Calculated properties

1. YSi3N5 (space group P212121), magnesium incorporated on the yttrium sublattice: DD-RSH-CAM (remark: further charges may be stable) (0/-) CTL above the VBM 1.60 eV, (0/-) CTL below the CBM 4.30 eV
2. Si (elemental silicon), fluorine–arsenic complex (F_i–As_Si): r2SCAN (2+/0) CTL above the VBM 0.01 eV
3. Sr2MgBiSb (space group Cmc21), carbon incorporated on the antimony sublattice: HSE06 (0/-) CTL above the VBM 0.51 eV, (0/-) CTL below the CBM 0.67 eV
4. Sr2InNbO6 (space group P21/c), interstitial H: r2SCAN with HSE06 band edges (remark: further charges may be stable) (+/-) CTL above the VBM 4.20 eV, (+/-) CTL below the CBM 1.07 eV
5. monoclinic zirconium(IV) oxide, fluorine–fluorine complex (F_i–F_O): HSE06 (remark: F_O–F_i can rearrange into a lower defect) (+/0) CTL above the VBM 0.69 eV, (+/0) CTL below the CBM 4.51 eV, (0/-) CTL above the VBM 5.13 eV, (0/-) CTL below the CBM 0.08 eV
6. Al2BiSb (space group I-42d), iron incorporated on the aluminum sublattice: HSE06 (0/-) CTL above the VBM 0.23 eV, (0/-) CTL below the CBM 1.03 eV
7. Sr3GeO5 (space group P4/ncc), antimony incorporated on the germanium sublattice: HSE06 (+/-) CTL above the VBM 2.58 eV, (+/-) CTL below the CBM 2.04 eV
8. m-hafnium(IV) oxide, sulfur–calcium complex (S_O–Ca_Hf): PBE0 (remark: the host may rearrange around Ca_Hf–S_O(+6); Ca_Hf–S_O(+6) may not be converged; Ca_Hf–S_O(+4) may not be converged) (6+/4+) CTL above the VBM 0.77 eV
9. Cu2InGaS4 (space group I-4), vacancy on the copper sublattice, site at 0 0 0, multiplicity 2, Wyckoff letter a: DD-RSH-CAM (0/-) CTL above the VBM 0.75 eV, (0/-) CTL below the CBM 1.49 eV
10. Ba2WO3F4 (space group Cc), promethium incorporated on the barium sublattice, site at 0 0.12 0, multiplicity 4, Wyckoff letter a: DD-RSH-CAM (remark: further charges may be stable; 4f levels left out) (+/0) CTL above the VBM 5.87 eV, (+/0) CTL below the CBM 1.53 eV
11. ZnO (zinc monoxide), fluorine–silver complex (F_O–Ag_Zn): PBE0 (+/0) CTL above the VBM 1.10 eV
12. Ba4B2ON4 (space group Cmce), carbon incorporated on the nitrogen sublattice: HSE06 (+/0) CTL above the VBM 0.77 eV, (+/0) CTL below the CBM 3.23 eV, (0/-) CTL above the VBM 1.63 eV, (0/-) CTL below the CBM 2.37 eV
13. CaMg3(CO3)4 (space group R32), interstitial Mg: DD-RSH-CAM (remark: further charges may be stable) (2+/+) CTL above the VBM 6.57 eV, (2+/+) CTL below the CBM 3.57 eV, (+/0) CTL above the VBM 7.05 eV, (+/0) CTL below the CBM 3.10 eV
14. Ba(AsF6)F (space group P-1), hydrogen interstitial defect: HSE06 (+/-) CTL above the VBM 4.42 eV, (+/-) CTL below the CBM 1.97 eV
15. CaF2 (calcium difluoride) (space group Fm-3m), lanthanum–lanthanum complex (La_Ca–La_Ca): PBE0 (remark: the host may rearrange around La_Ca–La_Ca(-1); the host may rearrange around La_Ca–La_Ca(-2)) (-/2-) CTL above the VBM 9.80 eV
16. K2Ge(IO3)6 (space group R-3), vacancy on the oxygen sublattice, site (0.06, 0.54, 0.12), multiplicity 18, Wyckoff letter f: HSE06 (remark: further charges may be stable) (2+/0) CTL above the VBM 1.73 eV, (2+/0) CTL below the CBM 2.80 eV